DFT results

SevenNet-l3i5 (machine-learned potential) gives K2PbCd2Te4 (C2/m) (-1% uniaxial strain along [100]) a volume of 37.0 Å³/atom.
HSE06 gives CaNiF6 (R-3) a lattice constant a of 5.189 Å, a lattice constant c of 13.99 Å, a density of 3.250 g/cm³, a mean distance to the nearest neighbour of 1.834 Å, a shortest distance from Ca to its first shell of neighbours of 2.290 Å and a longest distance from Ca to its first shell of neighbours of 2.290 Å.
HSE06 predicts that Cs2LiCrH6 (P-3m1) (spins alternating (0001) planes) has a net magnetic moment of 0.00 μB/atom.
HSE12 predicts that In4GaB2P7 (Imm2) has a theoretical smallest direct gap of 1.227 eV and a median energy of the optical transitions of 5.317 eV.
r²SCAN gives Co2Ni3 (C2/m) (remark: doubtful: it includes the strain energy of another functional's geometry) a formation energy of 0.00 eV/atom.
r²SCAN predicts that Ba2CaMnO6 (Fm-3m) has a net magnetic moment of 0.10 μB/atom.
HSE06+D3 predicts that SiCl3 (R-3) (+0.75% shear strain between [1-100] and [11-20]) (remark: doubtful) has a hole mass (harmonic mean over directions) of 2.424 m_e.
PBEsol predicts that Fe2PdNi5 (Pbam) (+1% biaxial strain in the (001) plane, other dimensions held) has a net magnetic moment of 1.18 μB/atom.